First-principles data

Task: estimate the rev-vdW-DF2 result for SiHCl2* -> SiCl2* + H* on IrSi(011) with Si termination, in the b < a < c setting (remark: not checked against measurements).
Answer: ΔE of reaction with adsorbates at infinite separation -0.29 eV

Task: estimate the HSE06-D3(BJ)//r²SCAN+rVV10 result for the etch step *TiCl2 + *O + HF(g) + H2O(g) → *TiCl2-F + *O-H + H2O(g) (HF splitting its H-F bond over TiCl2 and O, with H2O as the proton's relay) on chlorinated rutile TiO2(110), with 2.6 terminal Cl and 2.6 bridging Cl per nm² (at a site where one Ti atom starts bonded to O at 1.83, O at 1.84, O at 1.96, O at 2.01, Cl at 2.47, Cl at 2.50 Å, 1.15 nm² cell) (remark: not checked against measurements; includes the strain of a crowded layer; other bonds change too; sensitive to the slab's thickness; the product isn't quite the equation's).
Answer: energy change of reaction, separated reactants to products after desorption -0.44 eV, reaction energy from the separated reactants to the adsorbed products, before desorption -1.27 eV and product desorption energy 0.82 eV